DFT results

Formula; Space group; System; Functional; Result
Ta8Mo; I4/mmm, tetragonal; -; r²SCAN+rVV10+SOC; electronic DOS in a window of about ±0.2 eV centered on the Fermi energy 1.179 states/eV per atom
Np2NSb; R-3m, rhombohedral; (11-20) slab, d_slab = 8.3 Å; DFT-LDA; "electronic DOS in a window of about ±0.2 eV centered on the Fermi energy 3.056 states/eV per atom; spin polarization ratio near the Fermi energy 76.60 %"